{"formula": "SnGa4Ag", "sg": "C2/m", "xc": "r2SCAN", "G-modulus [GPa]": 10.3, "Young's modulus (Y) [GPa]": 29.2, "Poisson's ratio ν": 0.42, "ρ [g cm⁻³]": 6.74, "B [GPa]": 58.3, "universal anisotropy index A^U": 3.7}
{"formula": "ZnNbTa2", "sg": "P2_1/m", "xc": "r2SCAN", "G-modulus [GPa]": 58.5, "Young's modulus (Y) [GPa]": 158, "Poisson's ratio ν": 0.35, "ρ [g cm⁻³]": 12.6, "B [GPa]": 170, "universal anisotropy index A^U": 0.25}
{"formula": "AlAg3F6", "sg": "C2/m", "xc": "r2SCAN", "G-modulus [GPa]": 15.3, "Young's modulus (Y) [GPa]": 42.8, "Poisson's ratio ν": 0.40, "ρ [g cm⁻³]": 5.99, "B [GPa]": 62.1, "universal anisotropy index A^U": 3.9}
{"formula": "C9H8MgN2O6", "sg": "Cc", "xc": "r²SCAN+rVV10", "G-modulus [GPa]": 9.9, "Young's modulus (Y) [GPa]": 25.8, "Poisson's ratio ν": 0.31, "ρ [g cm⁻³]": 1.79, "B [GPa]": 14.8, "universal anisotropy index A^U": 3.8}
{"formula": "In2Zn2Ba", "sg": "I4/mmm", "xc": "r2SCAN", "G-modulus [GPa]": 31.5, "Young's modulus (Y) [GPa]": 77.4, "Poisson's ratio ν": 0.23, "ρ [g cm⁻³]": 6.56, "B [GPa]": 47.3, "universal anisotropy index A^U": 0.36}
{"formula": "MgY8S4", "sg": "I4/m", "xc": "r²SCAN+rVV10", "G-modulus [GPa]": 39.1, "Young's modulus (Y) [GPa]": 97.3, "Poisson's ratio ν": 0.24, "ρ [g cm⁻³]": 4.30, "B [GPa]": 63.4, "universal anisotropy index A^U": 0.38}
{"formula": "Sn3AsP2", "sg": "I4/mmm", "xc": "r2SCAN", "G-modulus [GPa]": 46.8, "Young's modulus (Y) [GPa]": 117, "Poisson's ratio ν": 0.25, "ρ [g cm⁻³]": 6.15, "B [GPa]": 78.0, "universal anisotropy index A^U": 0.45}
{"formula": "Zr5Si3P", "sg": "P6_3/mcm", "xc": "r2SCAN", "G-modulus [GPa]": 93.8, "Young's modulus (Y) [GPa]": 229, "Poisson's ratio ν": 0.22, "ρ [g cm⁻³]": 5.76, "B [GPa]": 136, "universal anisotropy index A^U": 0.16}
{"formula": "ZrHf2Si", "sg": "Cmcm", "xc": "r2SCAN", "G-modulus [GPa]": 69.0, "Young's modulus (Y) [GPa]": 175, "Poisson's ratio ν": 0.27, "ρ [g cm⁻³]": 9.75, "B [GPa]": 126, "universal anisotropy index A^U": 0.20}
{"formula": "KYW2O8", "sg": "C2/c", "experiment": "density 6.5 g/cm³ (single crystal)", "xc": "r2SCAN", "G-modulus [GPa]": 45.1, "Young's modulus (Y) [GPa]": 118, "Poisson's ratio ν": 0.31, "ρ [g cm⁻³]": 6.56, "B [GPa]": 101, "universal anisotropy index A^U": 0.73}
{"formula": "Lu2C3N6", "sg": "R32", "xc": "r2SCAN", "G-modulus [GPa]": 28.5, "Young's modulus (Y) [GPa]": 77.4, "Poisson's ratio ν": 0.36, "ρ [g cm⁻³]": 4.68, "B [GPa]": 73.4, "universal anisotropy index A^U": 2.1}
{"formula": "Nd2Co3Al9", "sg": "Cmcm", "xc": "r2SCAN", "G-modulus [GPa]": 78.0, "Young's modulus (Y) [GPa]": 191, "Poisson's ratio ν": 0.22, "ρ [g cm⁻³]": 5.21, "B [GPa]": 113, "universal anisotropy index A^U": 0.11}
{"formula": "C18H14MnN8O4", "sg": "P-1", "xc": "r²SCAN+rVV10", "G-modulus [GPa]": 5.9, "Young's modulus (Y) [GPa]": 15.6, "Poisson's ratio ν": 0.33, "ρ [g cm⁻³]": 1.48, "B [GPa]": 10.5, "universal anisotropy index A^U": 7.1}
{"formula": "UKSi2O7", "sg": "P4/mbm", "xc": "r²SCAN+U", "G-modulus [GPa]": 48.6, "Young's modulus (Y) [GPa]": 127, "Poisson's ratio ν": 0.31, "ρ [g cm⁻³]": 4.22, "B [GPa]": 110, "universal anisotropy index A^U": 0.99}
{"formula": "Ga3Fe13", "sg": "Amm2", "xc": "r2SCAN", "G-modulus [GPa]": 63.8, "Young's modulus (Y) [GPa]": 168, "Poisson's ratio ν": 0.32, "ρ [g cm⁻³]": 8.02, "B [GPa]": 154, "universal anisotropy index A^U": 4.1}
{"formula": "RuMnCrV", "sg": "F-43m", "xc": "r2SCAN", "G-modulus [GPa]": 96.6, "Young's modulus (Y) [GPa]": 242, "Poisson's ratio ν": 0.25, "ρ [g cm⁻³]": 7.98, "B [GPa]": 164, "universal anisotropy index A^U": 0.03}